DFT results

Q: What does PET-OMat-S (machine-learned potential) give for neutral platinum on the tellurium site in PtSeTe in P2_1/m, No. 11 (relative to the pure elements, supercell of 24 atoms)?
A: The E_f is 1.51 eV.

Q: What does optB88-vdW give for a sheet of FeMoO4Cl in P4/nmm (2 layers) (remark: not the ground state)?
A: The cleaving energy is 0.59 J/m2.

Q: What does optB88-vdW give for the (100) surface of Sc2Pd2Ga in Immm (8.5 Å film)?
A: The calculated band gap is 0.00 eV.

Q: What does r2SCAN give for a neutral sulfur vacancy in ordered Mg0.25Zn0.75S0.25Te0.75 in Amm2, No. 38 (calculated in a cell of 32 atoms)?
A: The mean outward relaxation of the nearest neighbours around the defect is 0.162 Å and the maximum atomic displacement in the host lattice is 1.168 Å.

Task: estimate the HSE06 result for Ni6CuAgSnPb11 in Pm.
Answer: ΔHf 0.07 eV atom⁻¹

Task: estimate the LDA result for the (11-20) facet of zinc oxide in R3m, No. 160 (d_slab = 4.8 Å) (remark: doubtful: it includes the strain energy of another functional's geometry).
Answer: surface formation energy 1.51 J/m2

Task: estimate the r²SCAN+rVV10 result for a neutral Co-on-Ni antisite (site 4 of 7) in CoPdNi10 in Imm2 (36-atom cell).
Answer: DOS near EF (about ±0.4 eV) 1.272 states/eV per atom, spin polarization near EF -76.52 %, total spin moment per cell 29.76 μB and largest single-site spin moment (m_max) 2.076 μB

Q: What does SOGGA give for the (010) facet of LaCrSe3 in Pnma, No. 62 (d_slab = 3.9 Å) (remark: doubtful: it includes the strain energy of another functional's geometry)?
A: The surface formation energy is 0.64 J/m2.

Q: What does PBEsol give for the (100) surface of RuO2 in P42/mnm (11.2 Å film)?
A: The surface formation energy is 1.67 J/m2.

Q: What does r2SCAN give for the (111) facet of bcc strontium (d_slab = 5.4 Å)?
A: The DOS near EF (about ±0.2 eV) is 1.349 states/eV per atom.

Task: estimate the HSE06 result for the (110) facet of RuWO5 in Amm2, No. 38 (d_slab = 5.4 Å).
Answer: valence band maximum below the vacuum level 7.32 eV

Task: estimate the HSE06 result for the (001) facet of Ti3CuAl2 in P2/m, No. 10 (d_slab = 6.8 Å).
Answer: DOS near EF (about ±0.2 eV) 0.741 states/eV per atom

Task: estimate the LDA result for a free-standing 2D crystal of gold difluoride in Cmce, No. 64 (2L).
Answer: vacuum work function 6.01 eV

Q: What does r2SCAN give for a neutral Se vacancy (site 2 of 4) in KLaGeSe4 in P21 (28-atom cell, from the pure elements)?
A: The E_f is 1.55 eV.

Task: estimate the r²SCAN+D3(BJ)-ATM result for the (100) surface of MgHg4STe4 in I-4m2 (4.5 Å film).
Answer: EA 4.31 eV

Task: estimate the HSE06 result for Nb substituting for Ta in LiTaCoGa in F-43m (1 in 8).
Answer: substitution energy E_sub -0.09 eV